rhombohedral OsRu3Se8 in R-3, rhombohedral
functional: r2SCAN meta-GGA
ΔEf: -0.5 eV per atom

tetragonal Nb5VSn2 in P-4m2, tetragonal
functional: HSE06 hybrid DFT
remark: doubtful: it includes the strain energy of another functional's geometry
ΔEf: -0.2 eV per atom

K3ClBr2 in P-3m1
functional: rSCAN
ΔEf: -2.1 eV per atom

cubic TiRuIrAl in F-43m, cubic
functional: PET-OMat-S (machine-learned potential)
ΔEf: -1.0 eV per atom

hexagonal TiPdGe in P-62m, hexagonal
functional: r2SCAN meta-GGA
ΔEf: -0.7 eV per atom

Sn2PbO6 in Cm
functional: HSE06 hybrid DFT
ΔEf: -1.3 eV per atom

hexagonal HfZrMoN3 in P6_3mc, hexagonal
functional: PET-OMat-S (machine-learned potential)
ΔEf: -1.2 eV per atom

rhombohedral Li4PbSb2 in R-3m, rhombohedral
functional: GGA-PBEsol
ΔEf: -0.5 eV per atom